Simulation summary

Within dielectric-dependent r2SCAN hybrid on r2SCAN geometries, Li interstitial at a perfect basal screw dislocation in hexagonal aluminum nitride (AlN) in #186 (Burgers vector 1/3⟨11-20⟩, line along ⟨11-20⟩, core structure: shuffle set, in the middle of a six-membered ring, one defect per 12.4 Å of line) (remark: the same calculation in r2SCAN missed its lab check in Si) is found to have a binding energy to the dislocation in charge state +1 (positive = attractive) of 0.25 eV.
The band of the antisymmetric C-H stretch of CH3 bonded to O (2 modes per cell) at the reacting site before the step OMe* → O* + CH3* (earlier: OMe is adsorbed alone) on uncovered (0001) face of ruthenium (1.0 nm² per periodic cell) was studied in rev-vdW-DF2 (remark: such values missed their lab check in r2SCAN+rVV10), where its intensity-weighted average harmonic wavenumber equals 3012 1/cm.
The (Cr_i + Ga_Si) complex in silicon (Si) (charge 0, spin 5/2, about C3v symmetry, nucleus: Si with 4 Si at 2.32 to 2.35 Å, 4.82 Å from the atom with the most spin, mean of 3 alike) was studied in r2SCAN on HSE06 geometries (remark: the isotropic part lacks core polarization), where its isotropic hyperfine interaction with the ²⁹Si nucleus equals -6.09 MHz and its A_dip(²⁹Si) (A∥ = A_iso + 2A_dip) equals -0.38 MHz.
Within r2SCAN, V_O defect in the interface region of HfO2 on GaAs(110) (0.0 Å into the GaAs from interface 1, the upper (110) face of GaAs against HfO2, at a site bonded to 1 Ga + 1 Hf, Fermi level at the VBM of GaAs, against O2 molecules) (remark: one site in one model; not checked against measurements) is found to have a ΔE_f, charge state +2 of 4.73 eV, a ΔE_f, charge state +1 of 4.51 eV, a ΔE_f, charge state 0 of 4.19 eV, a ΔE_f, charge state -1 of 5.15 eV and a ΔE_f, charge state -2 of 6.15 eV.
The etch step (*N)SiF3 + HF(g) + MeOH(g) → *NH + CH3OH(g) + SiF4(g) (HF breaking the last Si-N back bond, with MeOH as the proton's relay; once the site has reacted with 2 HF; the site also has a dative bond) on β-Si3N4(0001) with a mixed termination of 6.0 NH2 nm⁻² and 6.0 NH nm⁻² (A_cell = 1.50 nm²) was studied in HSE06-D3(BJ)//r2SCAN+rVV10 (remark: not checked against measurements; the reference surface relaxed to a lower form), where its coadsorption energy E_coads of both reactant molecules (negative = bound) equals -1.21 eV and its ΔE_rxn with reactants and products at infinite separation equals -0.46 eV.
A Co_Y center in cubic yttrium oxide (Y site with 6 O ligands, mean bond length 2.28 Å, net spin moment 3 μB when the charge is +1 and 4 μB when it is 0, metastable geometry at charge +1) was studied in r2SCAN (remark: the same atoms are lower as another defect; the host also self-traps holes; from an extrapolated curve; such barriers missed their lab check, and real ones can be far lower), where its classical barrier for hole capture at charge state 0 (configuration-coordinate diagram) equals 0.03 eV and its Marcus hole-capture barrier, q = 0 equals 0.03 eV.
the intermediate (INT) along the aqueous-phase pathway for Ge–O bond breaking by the OH⁻ anion in the Ge(OH)3-OGe(OH)3 cluster model of GeO2 (no further explicit waters, etchant at 1 mol/L, associative path; at this point: adduct) was studied in B3LYP-D4/C-PCM, where its Ge–O distance to the leaving group equals 1.927 Å.
W on Hf's site next to a vacancy of O in monoclinic HfO2 in P21/c (charge +2, spin 1, on the O site with 3 Hf at a mean 2.08 Å, about C1 symmetry, nucleus: W with 6 O at 1.93 to 2.23 Å, part of the defect and with the most spin) was studied in DD-PBE0 on HSE06 geometries (remark: transition-metal guests' couplings missed their lab check; much of the isotropic part may be the PAW potential's error; the PAW potential made test molecules' isotropic parts too large; the orbital term is left out, and may be large; the isotropic part lacks core polarization), where its ¹⁸³W isotropic hyperfine coupling constant equals -71.5 MHz.
the gas-phase dissociative ionization e⁻ + Co(NH2)(cod) → Co(cod) + NH2⁺ + 2 e⁻ (cod: 1,5-cyclooctadiene) was studied in ωB97M-V//ωB97X-D3(BJ) (remark: not checked against measurements; spin-contaminated), where its 0 K thermochemical threshold energy equals 14.44 eV.
Within CCSD(T)//ωB97X-D3(BJ), the gas-phase dissociative electron attachment e⁻ + ZnHPh → ZnPh + H⁻ (remark: not checked against measurements) is found to have a 0 K thermochemical threshold energy of 2.68 eV.
Within r2SCAN on HSE06 geometries, the (N_O + La_Zr) complex in monoclinic zirconia (+3 charge state, spin-1/2, at the O site with 3 Zr neighbors at an average distance of 2.09 Å, near-C1 symmetry) is found to have a combined contribution of all lanthanum atoms to the net spin magnetisation of 0.00 electrons, a combined contribution of all nitrogen atoms to the net spin magnetisation of 0.64 electrons, a combined contribution of all oxygen atoms to the net spin magnetisation of 0.33 electrons and a combined contribution of all zirconium atoms to the net spin magnetisation of 0.02 electrons.
Within B2GP-PLYP-D3(BJ)//ωB97X-D3(BJ), the gas-phase ion-pair formation e⁻ + Ti(GeH3)(NMe2)3 → Ti(GeH3)(NMe2)2⁻ + NMe2⁺ (rearranged) + e⁻ (remark: not checked against measurements) is found to have a 0 K thermochemical threshold energy of 8.89 eV.